Computed values

r2SCAN meta-GGA run on ordered Sn0.5GeSi1.5N4 (Pm, No. 6), neutral Ge vacancy (VGe) (site 2 of 2), 28-atom cell, from the pure elements (remark: doubtful: it includes the strain energy of another functional's geometry) finished: formation enthalpy = 8.58 eV